Relaxed structures from a DFT study of COH adsorbed on Ir(100)

They can include metastable forms and reference structures, such as a clean host or a free molecule. Learned potentials proposed many of the starting structures, and made any amorphous part.

A slab (CHIr80O), relaxed in rev-vdW-DF2 with the first 48 atoms held:
83
Lattice="10.9144 0 0 0 10.9144 0 0 0 25" pbc="T T F"
Ir 0 0 6
Ir 2.729 0 6
Ir 5.457 0 6
Ir 8.186 0 6
Ir 0 2.729 6
Ir 2.729 2.729 6
Ir 5.457 2.729 6
Ir 8.186 2.729 6
Ir 0 5.457 6
Ir 2.729 5.457 6
Ir 5.457 5.457 6
Ir 8.186 5.457 6
Ir 0 8.186 6
Ir 2.729 8.186 6
Ir 5.457 8.186 6
Ir 8.186 8.186 6
Ir 1.364 1.364 7.929
Ir 4.093 1.364 7.929
Ir 6.822 1.364 7.929
Ir 9.55 1.364 7.929
Ir 1.364 4.093 7.929
Ir 4.093 4.093 7.929
Ir 6.822 4.093 7.929
Ir 9.55 4.093 7.929
Ir 1.364 6.822 7.929
Ir 4.093 6.822 7.929
Ir 6.822 6.822 7.929
Ir 9.55 6.822 7.929
Ir 1.364 9.55 7.929
Ir 4.093 9.55 7.929
Ir 6.822 9.55 7.929
Ir 9.55 9.55 7.929
Ir 0 0 9.859
Ir 2.729 0 9.859
Ir 5.457 0 9.859
Ir 8.186 0 9.859
Ir 0 2.729 9.859
Ir 2.729 2.729 9.859
Ir 5.457 2.729 9.859
Ir 8.186 2.729 9.859
Ir 0 5.457 9.859
Ir 2.729 5.457 9.859
Ir 5.457 5.457 9.859
Ir 8.186 5.457 9.859
Ir 0 8.186 9.859
Ir 2.729 8.186 9.859
Ir 5.457 8.186 9.859
Ir 8.186 8.186 9.859
Ir 1.368 1.367 11.813
Ir 4.095 1.365 11.82
Ir 6.819 1.365 11.82
Ir 9.547 1.367 11.813
Ir 1.366 4.093 11.817
Ir 4.098 4.093 11.824
Ir 6.816 4.093 11.824
Ir 9.548 4.093 11.817
Ir 1.367 6.819 11.813
Ir 4.095 6.82 11.819
Ir 6.82 6.82 11.819
Ir 9.547 6.819 11.813
Ir 1.364 9.55 11.815
Ir 9.55 9.55 11.816
Ir 4.088 9.551 11.829
Ir 6.827 9.551 11.828
Ir 0 0.001 13.635
Ir 2.707 0.009 13.639
Ir 8.207 0.009 13.639
Ir 0 2.726 13.635
Ir 2.726 2.73 13.639
Ir 5.457 2.722 13.645
Ir 8.188 2.73 13.639
Ir 0 5.459 13.636
Ir 2.726 5.456 13.639
Ir 5.457 5.463 13.645
Ir 8.188 5.456 13.639
Ir 0 8.185 13.636
Ir 2.708 8.177 13.639
Ir 8.206 8.177 13.639
Ir 5.457 8.159 13.747
Ir 5.457 0.026 13.752
C 5.452 9.55 15.115
O 5.448 9.579 16.421
H 5.446 8.665 16.782

A slab (CHIr80O), relaxed in rev-vdW-DF2 with the first 48 atoms held:
83
Lattice="10.9144 0 0 0 10.9144 0 0 0 25" pbc="T T F"
Ir 0 0 6
Ir 2.729 0 6
Ir 5.457 0 6
Ir 8.186 0 6
Ir 0 2.729 6
Ir 2.729 2.729 6
Ir 5.457 2.729 6
Ir 8.186 2.729 6
Ir 0 5.457 6
Ir 2.729 5.457 6
Ir 5.457 5.457 6
Ir 8.186 5.457 6
Ir 0 8.186 6
Ir 2.729 8.186 6
Ir 5.457 8.186 6
Ir 8.186 8.186 6
Ir 1.364 1.364 7.929
Ir 4.093 1.364 7.929
Ir 6.822 1.364 7.929
Ir 9.55 1.364 7.929
Ir 1.364 4.093 7.929
Ir 4.093 4.093 7.929
Ir 6.822 4.093 7.929
Ir 9.55 4.093 7.929
Ir 1.364 6.822 7.929
Ir 4.093 6.822 7.929
Ir 6.822 6.822 7.929
Ir 9.55 6.822 7.929
Ir 1.364 9.55 7.929
Ir 4.093 9.55 7.929
Ir 6.822 9.55 7.929
Ir 9.55 9.55 7.929
Ir 0 0 9.859
Ir 2.729 0 9.859
Ir 5.457 0 9.859
Ir 8.186 0 9.859
Ir 0 2.729 9.859
Ir 2.729 2.729 9.859
Ir 5.457 2.729 9.859
Ir 8.186 2.729 9.859
Ir 0 5.457 9.859
Ir 2.729 5.457 9.859
Ir 5.457 5.457 9.859
Ir 8.186 5.457 9.859
Ir 0 8.186 9.859
Ir 2.729 8.186 9.859
Ir 5.457 8.186 9.859
Ir 8.186 8.186 9.859
Ir 1.365 1.365 11.767
Ir 4.096 1.364 11.816
Ir 6.821 1.364 11.827
Ir 9.545 1.366 11.814
Ir 1.364 4.096 11.816
Ir 4.094 4.094 11.822
Ir 6.819 4.089 11.825
Ir 9.544 4.099 11.813
Ir 1.364 6.821 11.827
Ir 4.089 6.819 11.825
Ir 6.822 6.822 11.815
Ir 9.554 6.824 11.825
Ir 1.366 9.545 11.814
Ir 4.099 9.544 11.813
Ir 9.549 9.549 11.821
Ir 6.824 9.554 11.825
Ir 8.195 0.001 13.641
Ir 5.449 2.728 13.641
Ir 8.189 2.731 13.639
Ir 2.727 5.449 13.641
Ir 5.456 5.457 13.64
Ir 8.185 5.458 13.64
Ir 10.912 5.454 13.639
Ir 0.001 8.194 13.641
Ir 2.731 8.189 13.639
Ir 5.458 8.185 13.64
Ir 8.186 8.186 13.641
Ir 5.454 10.913 13.639
Ir 0.029 0.029 13.687
Ir 2.72 0.007 13.675
Ir 0.007 2.72 13.675
Ir 2.696 2.696 13.692
C 1.365 1.365 14.753
O 1.401 1.4 16.109
H 0.75 0.765 16.474
